Crystal; Symmetry; Case; Theory; Remark; Result
P in place of one Ir atom 3.8 Å below the Ir(100) surface; -; -; rev-vdW-DF2; "this method missed its lab check on pure metals; the real surface reconstructs, unlike this one"; ΔE for host + PH3(g) → host with P in place of one Ir + 3/2 H2(g) + Ir(s) 1.13 eV
Rh; Fm-3m; free-standing 1.14 nm thick (100) film, 6 atomic layers, 300 K, current along [001]; r²SCAN; not checked against measurements; "Sharvin conductance per unit width with EF shifted by -0.2 eV 28.0 G₀/nm; Sharvin conductance per unit width with EF shifted by -0.1 eV 28.4 G₀/nm; Sharvin conductance per unit width with EF shifted by +0.1 eV 26.6 G₀/nm; Sharvin conductance per unit width with EF shifted by +0.2 eV 27.5 G₀/nm"
amorphous In-Zn-O with In:Zn = 1:1; -; "O atom (bonded to 2 In and 2 Zn; 3.37 Å from the defect) at interstitial H (charge -1; as a hydroxyl; nearest metals Zn at 2.4 Å, Zn at 2.4 Å, Zn at 2.5 Å, In at 2.7 Å and In at 3.0 Å)"; r²SCAN; "such values missed their lab check; a learned potential made the glass; it may ionize in a larger cell; metals trap two of the electrons, and in HSE06 such forms are almost never as stable as charge +1"; "C_Q(¹⁷O) 2.40 MHz; quadrupolar asymmetry parameter ηQ 0.36"
wurtzite AlN co-doped with Ca (8.33% of cation sites) and Hf (8.33% of cation sites); -; (0001) film at -2% biaxial strain, one quasi-random Al40Ca4Hf4N48 cell; r²SCAN; not checked against measurements; longitudinal acoustic velocity along c (open circuit) 9.24 km/s
dissociation of an isolated SiFBrI2 molecule into SiFI2 and Br⁻ upon capture of a free electron; -; -; r2SCAN-D4//ωB97X-D3(BJ); not checked against measurements; thermodynamic energy threshold E_thr at 0 K 0.38 eV
reaction cyclo[CH2CHCHCHCHCH]* → C6H6* + H* on Si-terminated TiSi(210) (axes b < c < a); -; -; harmonic transition-state theory on RPBE//rev-vdW-DF2; -; "log10 of the forward rate coefficient in s⁻¹ at 200 °C 13.0; log10 of the forward rate coefficient in s⁻¹ at 300 °C 13.1; log10 of the forward rate coefficient in s⁻¹ at 400 °C 13.1; log10 of the reverse rate constant in s⁻¹ at 300 °C, per site at unit coverages 2.9"
gas-phase electron-impact dissociative ionization e + CH2F2 → CHF2⁺ + H + 2e; -; -; PBE0-D3(BJ)//ωB97X-D3(BJ); -; thermodynamic energy threshold E_thr at 0 K 12.90 eV
gas-phase electron-impact dissociative ionization e + MoFCl4 → MoFCl3⁺ + Cl + 2e; -; -; CCSD(T)//ωB97X-D3(BJ); "not checked against measurements; some of this molecule's thresholds have a large triples correction"; thermodynamic energy threshold E_thr at 0 K 11.03 eV
chlorine–ruthenium neutral-atom pair in isolation; -; lowest electronic state found, spin-unrestricted; scalar-relativistic r2SCAN; -; "⟨S²⟩(R = 1.2 Å) 3.76; ⟨S²⟩(R = 1.3 Å) 3.76; ⟨S²⟩(R = 1.4 Å) 3.76; ⟨S²⟩(R = 1.5 Å) 3.77; ⟨S²⟩(R = 1.6 Å) 3.77; ⟨S²⟩(R = 1.8 Å) 3.77"
low-density amorphous structure of InGaZnO4 at 4.75 grams per cubic centimetre; -; O atom (bonded to 1 Ga and 2 Zn at 1.83 to 2.02 Å), defect-free, quenched sample 6; r²SCAN; "such values missed their lab check; a learned potential made the glass"; "C_Q(¹⁷O) 4.66 MHz; quadrupolar asymmetry parameter ηQ 0.48"
the transition state of the gas-phase reaction Al(CH3)3 + Si(OH)3(Si(OH)3) → Al(Si(OH)3)(CH3)2 + Si(OH)3(CH3); -; "singlet path, step 2 of 2; second reactant: a molecular model of an oxygen vacancy, which is an Si-Si bond; surface modeled: silica"; ωB97X-D3(BJ); another of the model's groups binds in the highest saddle, which may lie too low; "silicon–carbon distance for the bond that the reaction forms 1.89 angstrom; Mayer bond order for the silicon–carbon bond established in the course of the reaction 1.08"
bare Ru(0001) slab; -; "reaction HfCp(NMe2)3 → C11H22HfN3* + H* (by C-H scission; HfCp(NMe2)3 = (cyclopentadienyl)tris(dimethylamido)hafnium) at a full inhibitor layer of methanethiol (bound by MeSH → CH3S* + ½ H2; 6.3 per nm²), 1.57 nm² cell"; optB88-vdW//r2SCAN+rVV10; "not checked against measurements; an unconfirmed saddle; the inhibitors move aside, over an unknown barrier"; "apparent barrier (transition state vs. separated reactants) 1.17 eV; ETS − EIS, with the adsorbed state as initial state (IS) 2.01 eV; transition-state energy difference between the inhibited and uninhibited surfaces (inhibited − uninhibited, each at its best site) 3.35 eV"